compound  space group  method  result
LiIn4Cl5  I4/m  r2SCAN + spin-orbit coupling  spin splitting ΔE_VB 0.00 meV; α (VB spin splitting) 0.00 eV Å; magnitude of the conduction-band spin splitting 0.00 meV; SOC-induced spin-splitting parameter α (conduction band) 0.00 eV Å
TlSe-type thallium indium disulfide  -  r2SCAN + spin-orbit coupling  spin splitting ΔE_VB 0.00 meV; α (VB spin splitting) 0.00 eV Å; magnitude of the conduction-band spin splitting 0.00 meV; SOC-induced spin-splitting parameter α (conduction band) 0.00 eV Å
C₁₄H₁₄OSe  #2  r2SCAN + spin-orbit coupling  spin splitting ΔE_VB 0.00 meV; α (VB spin splitting) 0.00 eV Å; magnitude of the conduction-band spin splitting 0.00 meV; SOC-induced spin-splitting parameter α (conduction band) 0.00 eV Å
RbNaAsH  #156  r2SCAN + spin-orbit coupling  spin splitting ΔE_VB 0.00 meV; magnitude of the conduction-band spin splitting 0.00 meV; SOC-induced spin-splitting parameter α (conduction band) 0.09 eV Å